Simulation summary

Task: estimate the r²SCAN result for ordered AlP0.4As0.4Sb0.2 in I-4m2.
Answer: theoretical Eg 1.19 eV

Task: estimate the PET-OMat-S (machine-learned potential) result for Ni2SrSb2 in P-3m1 (remark: without LO-TO splitting).
Answer: highest optical phonon frequency at Γ 225 cm^-1